Calculated properties

Within r2SCAN+rVV10, the reaction AsH3(g) → AsH2* + H* (dissociative adsorption; AsH2 goes to the In atom and H to the As atom) at a threefold atom at the trench's edge and the dimer atom that it bears (bare In and bare As) on bare InAs(001)-β2(2×4) (slab model with a 2.96 nm² lateral cell) is found to have an interatomic distance of the newly created As-In bond in the reaction product of 2.62 Å and an interatomic distance of the newly created H-As bond in the reaction product of 1.51 Å.